DFT results

HSE06 run on A-La2O3, N substitutional on O, net magnetization 2 μB (q = +3), 1 μB (q = +2) (remark: one charge is never the lowest (negative U); the host also self-traps holes; such barriers missed their lab check, and real ones can be far lower) finished: classical barrier to hole trapping by the defect in charge state +2, from configuration-coordinate curves = 0.02 eV, Marcus barrier for hole capture in charge state +2 = 0.02 eV
r2SCAN run on amorphous InGaO_x (In/Ga = 1/5), O atom (bonded to 3 Ga at 1.80 to 1.91 Å), pristine structure from quench run 5 (remark: such values missed their lab check; a learned potential made the glass) finished: oxygen-17 quadrupolar coupling C_Q = 4.55 MHz, asymmetry η_Q of the quadrupole coupling tensor = 0.70
PBEsol ΔSCF on r2SCAN+rVV10 geometries run on bare Cu(111), N atom (bonded to 2 C and Sb, and to Cu of the surface; one of 2 alike) of intact adsorbed Sb(NMe2)3, coverage 1.14 per nm² (remark: its lab check passed, but had no case like this) finished: N 1s core-level binding energy relative to E_F (calibrated against one experimental peak) = 397.65 eV
r2SCAN+rVV10 on rev-vdW-DF2 geometries run on bare Re(0001), ordered monolayer of the thiol C18H38S (R-SH → RS* + ½ H2, R = octadecyl), 3.81 molecules per nm², 1 per cell (remark: not checked against measurements) finished: grafting energy per molecule from the vapour onto the ungrafted surface (favourable when negative) = -3.73 eV, surface work function prior to functionalisation = 5.18 eV